{"compound": "B2 FeRh", "space_group": "Pm-3m", "method": "SCAN", "total magnetic moment per atom [Bohr magnetons per atom]": 2.2, "measured": "saturation moment per atom 1.85 μB (CsCl-type, polycrystal, 52.0 at.% Rh; high-temperature ferromagnetic phase, extrapolated to 0 K, magnetization)"}